Computed values

ScBiAl$_2$O$_6$ (R3), under biaxial strain of +3% in the (0001) plane, other dimensions fixed / HSE06 / calculated lowest direct bandgap 4.242 eV
YSc2AlN4 (C2) / LAK (remark: doubtful: it includes the strain energy of another functional's geometry) / E$_f$ -1.68 eV atom⁻¹
Bi4Sb2Te9, sheet / PBE / electron affinity (EA) 3.78 eV
GaScO$_3$ (P3m1) / PBE+D3(BJ) / crystallographic density D$_x$ 4.556 g/cm^3 / average nearest-neighbor distance 1.926 Å / cell length a 3.199 Å / lattice constant c 6.692 Å / average nearest-neighbor distance at the 4-coordinate Ga site 1.890 Å